DFT results

When V4CN [#14] is calculated with r2SCAN meta-GGA, the optical absorption per unit volume of a small spherical particle in water between 400 and 700 nm is 11 μm²/μm³ and the optical absorption per unit volume of a small spherical particle in water between 700 and 1350 nm is 4.4 μm²/μm³. When Au2Sc8C3N3 [#164] is calculated with r2SCAN meta-GGA, the N(EF) including spin-orbit coupling is 0.40 per eV per atom. We ran r2SCAN meta-GGA on Sn2In3Ba2 [#12] and found that its Ba 5d partial density of states at the Fermi level per eV per Ba atom is 0.36, its In 5s partial density of states at the Fermi level per eV per In atom is 0.047, its In 5p partial density of states at the Fermi level per eV per In atom is 0.27, its Sn 5s partial density of states at the Fermi level per eV per Sn atom is 0.033 and its Sn 5p partial density of states at the Fermi level per eV per Sn atom is 0.31. We ran r2SCAN meta-GGA on Ru3Ti2Zr [#123] and found that its bare Drude plasma energy is 4.52 eV, its lowest unscreened intraband plasma energy over electric-field directions is 4.39 eV, its energy of the lowest plasmon mode is 11.30 eV, its total solar absorptance of an opaque surface is 43 %, its visible light transmission (VLT) through a 10 nm film is 12 % and its hyperbolic bandwidth is 0.00 eV. When Ba2Au6SnSb [C2/m] is calculated with r2SCAN meta-GGA, the principal EFG component Vzz at the Sb site is 23.1 ×10²¹ V/m², the electric field gradient asymmetry η at the antimony nucleus is 0.60, the Sb quadrupolar coupling magnitude is 303 MHz and the maximum antimony nuclear quadrupole resonance (NQR) frequency is 85.7 MHz. We ran r2SCAN meta-GGA on TlAcO3 [P21/m] and found that its me* along b is 0.40 m0, its me* at 5° from the (100) plane normal is 0.45 m0 and its me* at 5° from c is 0.48 m0. We ran r2SCAN meta-GGA on Ag4MgCa5 [#123] and found that its optical absorption per unit volume of a small spherical particle in water between 400 and 700 nm is 45 μm²/μm³ and its optical absorption per unit volume of a small spherical particle in water between 700 and 1350 nm is 6.7 μm²/μm³. When OsCs2H7 [#15] is calculated with r2SCAN meta-GGA, the electron density-of-states effective mass is 10 m0, the 300 K effective density of conduction-band states NC is 8.1e+20 cm⁻³, the energy difference from the first conduction band to the next with the same spin is 0.00 eV, the effective mass of a hole (m*h) is 33 m0, the valence-band density-of-states effective mass is 13 m0 and the valence-band effective DOS at room temperature is 1.2e+21 cm⁻³.